{"formula": "Pb₈S₅Se₃", "sg": "C2/m, No. 12", "case": "C2/m chemical order, 46% hetero-pairs", "xc": "PET-OMat-S (machine-learned potential)", "Voigt–Reuss–Hill shear modulus [GPa]": 24.75, "isotropic Young's modulus in the Voigt–Reuss–Hill (VRH) scheme [GPa]": 63.47, "E_rel (reference: Cm ordering, 42% unlike pairs) [meV/atom]": -0.700, "Poisson's ratio (Hill)": 0.282, "polycrystalline longitudinal elastic wave velocity v_l [km/s]": 3.282, "aggregate shear-wave velocity V_S [km/s]": 1.808}